Calculated properties

Formula, Space group, Case, experiment, Functional, Remark, Result
ScSbTe3, -, "sheet, bilayer, parallel stacking, Te over Sb", -, r²SCAN+D3(BJ), -, lattice constant a 4.204 Å; mean distance to the nearest neighbour 2.932 Å; height between the outermost atoms 17.53 Å; spacing of the two layers' centres 10.43 Å
Ag2CuAuPd2Sn2, Pm, superlattice with a 1 + 1 repeat, -, PBE, doubtful: it includes the strain energy of another functional's geometry, formation energy -0.16 eV per atom
WAlN2, P3m1, -, -, LDA, -, formation energy -0.94 eV per atom
In2NaLiO2, P4/mmm, 1 + 1 superlattice, -, TPSS, doubtful: it includes the strain energy of another functional's geometry, formation energy -0.99 eV per atom
HfSeTe, -, sheet, -, vdW-DF2, doubtful, ionization energy 5.33 eV
VS2, -, "sheet, two layers, turned 180°, S over V", -, PBE+D3(BJ), -, lattice constant a 3.136 Å; mean distance to the nearest neighbour 2.343 Å; height between the outermost atoms 8.841 Å; spacing of the two layers' centres 5.856 Å
Y2Al2SiGe, Amm2, superlattice with a 1 + 1 repeat, -, PBE, -, density of states within about 0.4 eV of the Fermi level 0.301 states/eV per atom
SiGeO4, F-43m, -, -, PBEsol, -, electron effective mass 0.49 electron masses
TiClF, P63/mmc, -, -, PBE, -, density of states within about 0.4 eV of the Fermi level 0.698 states/eV per atom; spin polarisation near the Fermi level 52.84 %; largest spin moment on one atom 0.618 μB
Cd2ZnN2, I4/mmm, -, -, SevenNet-l3i5 (machine-learned potential), -, formation energy 0.44 eV per atom
ZnSiO3, C2/m, -, -, rSCAN, -, computed band gap 3.26 eV
PdPtNi2Zn4, Pmmm, superlattice with a 2 + 2 repeat, -, MACE-MPA-0 (machine-learned potential), -, volume 13.4 Å³ per atom
Ga3AlSb2As2, Pmm2, 2 + 2 superlattice, -, r²SCAN, -, formation energy -0.33 eV per atom
VSiC2, P63mc, -, -, LDA, -, density of states within about 0.4 eV of the Fermi level 0.556 states/eV per atom
In2Al2SSe3, P3m1, -, -, PBE+D3(BJ), -, volume 25.7 Å³ per atom
Al2AsP, P3m1, superlattice with a 4 + 4 repeat, -, GFN1-xTB (tight binding), -, volume 21.5 Å³ per atom
Li2SeO3, Cc, -, "Li2SeO3 (phase not stated): formation enthalpy = -1031.8 kJ/mol (298 K, solution calorimetry)", LDA, doubtful, formation energy -1.82 eV per atom
WTiIr2, Pmm2, -, -, rSCAN, -, density of states within about 0.4 eV of the Fermi level 0.854 states/eV per atom
Fe4NiPtB6, Amm2, superlattice with a 1 + 1 repeat, -, PBEsol, -, magnetic moment 0.22 μB per atom
TiVCN, P4/mmm, -, -, PW91, -, density of states within about 0.4 eV of the Fermi level 0.532 states/eV per atom
NaAgTe, P4/nmm, -, -, PBEsol, -, elastic constant C33 49.53 GPa; elastic constant C44 11.24 GPa; highest zone-centre vibration of the computed cell 146.2 cm⁻¹
CoCuAs2P2, P-1, superlattice with a 2 + 2 repeat, -, PBEsol, -, density of states within about 0.4 eV of the Fermi level 0.324 states/eV per atom
CaCl2, -, "sheet, bilayer, 180° twist, Cl on top of Cl", -, r²SCAN+D3(BJ), -, electron affinity 2.29 eV
In2NSb, P-4m2, -, -, PBEsol, -, volume 23.7 Å³ per atom
GaSb, -, sheet, -, LDA, -, work function 4.48 eV
NbMoSe2S2, Pm, superlattice with a 2 + 2 repeat, -, optB88-vdW, -, density of states within about 0.4 eV of the Fermi level 0.483 states/eV per atom
BaNi2P2, I4/mmm, -, -, WC, -, density of states within about 0.4 eV of the Fermi level 0.725 states/eV per atom
LaBiTe2F2, P3m1, superlattice with a 1 + 1 repeat, -, r²SCAN, -, density 6.441 g/cm³; mean distance to the nearest neighbour 2.729 Å; lattice constant a 4.291 Å; lattice constant c 10.37 Å; mean distance from Bi to its 3 nearest neighbours 2.538 Å; mean distance from La to its 3 nearest neighbours 2.548 Å
MgCl2, -, "sheet, bilayer, 0° twist, Cl over deeper-lying Cl", -, PBE+D3(BJ), -, electron affinity 2.29 eV
Al2SbAs, P-4m2, superlattice with a 1 + 1 repeat, -, PBE, -, electron effective mass 0.11 electron masses
TaCrP2, Imm2, -, -, PBE, -, computed band gap 0.00 eV
Pd2SnPtTe4, P-1, superlattice with a 2 + 2 repeat, -, PBEsol, -, density of states within about 0.4 eV of the Fermi level 0.479 states/eV per atom